Computed values

| Formula | Symmetry | System | Theory | Specific surface energy [J m-2] |
|---|---|---|---|---|
| TaMo2N4 | P-3m1 | (0001) surface | r²SCAN | 0.06 |
| BiSe | R3m | (0001) surface | LDA | 0.17 |
| Ag2HgSnSeS3 | Cm | (001)-oriented surface | r2SCAN+rVV10 | 0.38 |
| Y4GaO6(AsO4) | Cc | (20-1)-oriented surface | r²SCAN | 1.13 |